Relaxed structures from a DFT study of N on S's site next to P on S's site in MoS2 (P63/mmc); 2H polytype, at the measured lattice

They can include metastable forms, forms that only their symmetry keeps from distorting, and reference structures, such as a clean host or a free molecule. Many lattices were held, and may come from another functional. Learned potentials proposed many of the starting structures, and made any amorphous part.

A supercell with the defect (24 Mo, 1 N, 1 P and 46 S atoms), relaxed in r2SCAN:
72
Lattice="0 10.9777 0 9.507 -5.4889 0 -3.169 0 -12.324" pbc="T T T"
S 6.314 -1.829 -10.803
S -1.609 0.923 -10.795
S 1.587 0.887 -10.801
S 4.744 0.887 -10.801
S 3.166 3.627 -10.791
S -0.001 3.654 -10.828
S 6.332 3.655 -10.827
S -1.568 6.412 -10.797
S 1.599 6.413 -10.799
S 4.731 6.414 -10.799
S 0.017 9.15 -10.802
N 3.165 -1.837 -9.739
Mo -0.008 1.842 -9.256
Mo 6.338 1.842 -9.257
Mo -1.569 4.565 -9.257
Mo 1.565 4.555 -9.254
Mo 4.765 4.556 -9.254
Mo -1.609 10.054 -9.256
Mo 6.312 -3.652 -9.239
Mo 1.495 -0.874 -9.193
Mo 4.834 -0.874 -9.195
Mo 3.164 1.795 -9.235
Mo 3.164 7.214 -9.183
Mo 0.017 7.326 -9.24
P 3.165 -1.836 -7.736
S 6.38 -1.816 -7.664
S -1.598 0.916 -7.708
S 1.543 0.935 -7.662
S 4.789 0.934 -7.663
S 3.165 3.64 -7.709
S -0.005 3.651 -7.693
S 6.335 3.651 -7.693
S -1.578 6.405 -7.709
S 1.57 6.35 -7.659
S 4.759 6.352 -7.659
S -0.05 9.161 -7.664
S 6.34 -3.652 -4.63
S 1.587 -0.906 -4.629
S 4.75 -0.906 -4.632
S 7.927 -0.903 -4.629
S -0.001 1.841 -4.625
S 3.17 1.841 -4.626
S 6.341 1.84 -4.626
S 1.586 4.582 -4.625
S 4.755 4.582 -4.626
S 7.922 4.585 -4.626
S 0.001 7.328 -4.626
S 3.17 7.331 -4.629
Mo 7.923 -4.563 -3.072
Mo 3.172 -1.819 -3.071
Mo 6.34 -1.82 -3.082
Mo 1.585 0.925 -3.074
Mo 4.755 0.923 -3.075
Mo 7.925 0.924 -3.072
Mo 0.001 3.67 -3.071
Mo 3.171 3.669 -3.071
Mo 6.34 3.669 -3.072
Mo 1.587 6.414 -3.074
Mo 4.756 6.414 -3.075
Mo 0.001 9.158 -3.074
S 6.338 -3.644 -1.521
S 1.586 -0.905 -1.521
S 4.76 -0.908 -1.521
S 7.918 -0.908 -1.52
S 0 1.839 -1.518
S 3.17 1.837 -1.52
S 6.338 1.837 -1.519
S 1.585 4.584 -1.519
S 4.755 4.585 -1.52
S 7.923 4.583 -1.52
S 0.002 7.327 -1.52
S 3.172 7.328 -1.52

A supercell with the defect (24 Mo, 1 N, 1 P and 46 S atoms), relaxed in HSE06:
72
Lattice="0 10.9777 0 9.507 -5.4889 0 -3.169 0 -12.324" pbc="T T T"
S 6.321 -1.826 -10.787
S -1.614 0.927 -10.776
S 1.582 0.891 -10.785
S 4.749 0.892 -10.786
S 3.166 3.622 -10.771
S 0 3.655 -10.811
S 6.332 3.656 -10.811
S -1.563 6.416 -10.777
S 1.598 6.408 -10.783
S 4.732 6.409 -10.783
S 0.01 9.153 -10.786
N 3.166 -1.836 -9.721
Mo -0.01 1.845 -9.254
Mo 6.341 1.845 -9.255
Mo -1.565 4.567 -9.255
Mo 1.565 4.553 -9.252
Mo 4.765 4.554 -9.252
Mo -1.612 10.056 -9.254
Mo 6.307 -3.648 -9.237
Mo 1.493 -0.871 -9.196
Mo 4.838 -0.871 -9.198
Mo 3.165 1.791 -9.234
Mo 3.164 7.212 -9.186
Mo 0.022 7.329 -9.238
P 3.166 -1.835 -7.764
S 6.382 -1.809 -7.68
S -1.603 0.92 -7.724
S 1.537 0.934 -7.678
S 4.795 0.934 -7.679
S 3.166 3.636 -7.725
S -0.005 3.652 -7.706
S 6.335 3.652 -7.706
S 1.574 6.348 -7.674
S 4.756 6.349 -7.674
S -1.574 6.408 -7.725
S -0.051 9.167 -7.679
S 6.339 -3.652 -4.613
S 1.587 -0.907 -4.612
S 4.751 -0.907 -4.615
S 7.926 -0.904 -4.612
S -0.002 1.84 -4.609
S 3.169 1.839 -4.61
S 6.341 1.839 -4.609
S 1.585 4.581 -4.609
S 4.754 4.581 -4.609
S 7.922 4.584 -4.61
S 0.001 7.327 -4.61
S 3.17 7.33 -4.613
Mo 7.922 -4.564 -3.072
Mo 3.171 -1.821 -3.071
Mo 6.34 -1.821 -3.08
Mo 1.585 0.924 -3.074
Mo 4.755 0.922 -3.075
Mo 7.925 0.923 -3.072
Mo 0 3.668 -3.071
Mo 3.17 3.667 -3.072
Mo 6.339 3.667 -3.072
Mo 1.587 6.413 -3.074
Mo 4.756 6.413 -3.075
Mo 0.001 9.157 -3.074
S 6.338 -3.646 -1.537
S 1.585 -0.906 -1.537
S 4.759 -0.908 -1.537
S 7.919 -0.909 -1.536
S -0.001 1.838 -1.535
S 3.17 1.836 -1.537
S 6.338 1.836 -1.536
S 1.585 4.583 -1.535
S 4.755 4.583 -1.536
S 7.923 4.582 -1.536
S 0.002 7.327 -1.537
S 3.172 7.327 -1.536

A supercell with the defect (24 Mo, 1 N, 1 P and 46 S atoms), relaxed in PBEsol:
72
Lattice="0 10.9777 0 9.507 -5.4889 0 -3.169 0 -12.324" pbc="T T T"
S 6.32 -1.831 -10.795
S -1.611 0.921 -10.787
S 1.582 0.888 -10.792
S 4.747 0.889 -10.793
S 3.165 3.621 -10.781
S -0.001 3.651 -10.821
S 6.331 3.652 -10.821
S -1.567 6.409 -10.788
S 1.597 6.403 -10.791
S 4.732 6.404 -10.79
S 0.009 9.148 -10.794
N 3.165 -1.841 -9.725
Mo -0.009 1.84 -9.251
Mo 6.337 1.84 -9.252
Mo -1.568 4.562 -9.253
Mo -1.612 10.05 -9.252
Mo 6.31 -3.655 -9.234
Mo 1.493 -0.877 -9.19
Mo 4.835 -0.877 -9.193
Mo 3.164 1.791 -9.229
Mo 1.563 4.55 -9.248
Mo 4.765 4.551 -9.248
Mo 3.163 7.209 -9.179
Mo 0.017 7.323 -9.235
P 3.165 -1.839 -7.721
S 6.382 -1.818 -7.664
S -1.599 0.913 -7.708
S 1.54 0.932 -7.661
S 4.791 0.932 -7.662
S -0.006 3.647 -7.69
S 3.165 3.636 -7.708
S 6.334 3.647 -7.69
S 1.568 6.345 -7.658
S 4.76 6.346 -7.657
S -1.579 6.401 -7.708
S -0.054 9.159 -7.663
S 6.34 -3.649 -4.632
S 1.588 -0.902 -4.63
S 4.75 -0.902 -4.634
S 7.928 -0.899 -4.631
S 0 1.844 -4.627
S 3.17 1.844 -4.628
S 6.342 1.844 -4.627
S 1.587 4.586 -4.626
S 4.755 4.585 -4.627
S 7.923 4.588 -4.627
S 0.003 7.332 -4.628
S 3.17 7.335 -4.631
Mo 7.924 -4.56 -3.078
Mo 3.172 -1.816 -3.076
Mo 6.341 -1.817 -3.087
Mo 1.586 0.928 -3.078
Mo 4.756 0.927 -3.08
Mo 7.926 0.928 -3.078
Mo 0.002 3.673 -3.077
Mo 3.172 3.672 -3.076
Mo 6.341 3.672 -3.077
Mo 1.588 6.417 -3.078
Mo 4.757 6.417 -3.081
Mo 0.002 9.162 -3.078
S 6.339 -3.643 -1.531
S 1.586 -0.901 -1.528
S 4.76 -0.903 -1.531
S 7.92 -0.904 -1.53
S 0 1.843 -1.526
S 3.171 1.84 -1.528
S 6.339 1.84 -1.527
S 1.586 4.587 -1.526
S 4.756 4.588 -1.527
S 7.924 4.587 -1.528
S 0.003 7.331 -1.528
S 3.173 7.332 -1.528

A supercell with the defect (24 Mo, 1 N, 1 P and 46 S atoms), relaxed in RPBE:
72
Lattice="0 10.9777 0 9.507 -5.4889 0 -3.169 0 -12.324" pbc="T T T"
S 6.316 -1.831 -10.818
S -1.607 0.921 -10.809
S 1.586 0.887 -10.816
S 4.745 0.887 -10.816
S 3.166 3.627 -10.804
S 0 3.652 -10.841
S 6.332 3.654 -10.841
S -1.57 6.409 -10.81
S 1.598 6.409 -10.814
S 4.732 6.41 -10.814
S 0.014 9.148 -10.818
N 3.165 -1.84 -9.767
Mo -0.007 1.839 -9.257
Mo 6.336 1.839 -9.258
Mo -1.57 4.562 -9.259
Mo 1.564 4.554 -9.255
Mo 4.765 4.555 -9.254
Mo -1.609 10.05 -9.258
Mo 6.313 -3.655 -9.241
Mo 1.497 -0.877 -9.198
Mo 4.832 -0.877 -9.2
Mo 3.164 1.794 -9.237
Mo 3.164 7.214 -9.188
Mo 0.015 7.323 -9.243
P 3.165 -1.838 -7.712
S 6.378 -1.819 -7.654
S -1.597 0.913 -7.697
S 1.545 0.931 -7.651
S 4.787 0.931 -7.653
S -0.005 3.649 -7.681
S 3.165 3.64 -7.698
S 6.335 3.649 -7.681
S -1.58 6.402 -7.698
S -0.048 9.157 -7.654
S 1.569 6.351 -7.649
S 4.76 6.352 -7.648
S 6.34 -3.649 -4.64
S 1.589 -0.904 -4.641
S 4.75 -0.904 -4.643
S 7.926 -0.901 -4.639
S -0.002 1.843 -4.636
S 3.17 1.843 -4.638
S 6.341 1.841 -4.636
S 1.585 4.584 -4.636
S 4.755 4.584 -4.637
S 7.922 4.588 -4.637
S 0.001 7.33 -4.638
S 3.171 7.335 -4.641
Mo 7.923 -4.56 -3.07
Mo 3.172 -1.817 -3.069
Mo 6.34 -1.818 -3.078
Mo 1.585 0.927 -3.073
Mo 4.755 0.925 -3.073
Mo 7.925 0.925 -3.07
Mo 0 3.672 -3.069
Mo 3.171 3.671 -3.07
Mo 6.34 3.671 -3.071
Mo 1.587 6.416 -3.073
Mo 4.757 6.417 -3.073
Mo 0.002 9.16 -3.073
S 6.338 -3.641 -1.503
S 1.585 -0.903 -1.507
S 4.76 -0.906 -1.504
S 7.918 -0.907 -1.502
S 0 1.841 -1.504
S 3.17 1.839 -1.507
S 6.338 1.839 -1.505
S 1.585 4.587 -1.505
S 4.755 4.587 -1.506
S 7.923 4.585 -1.506
S 0.002 7.329 -1.506
S 3.172 7.33 -1.506
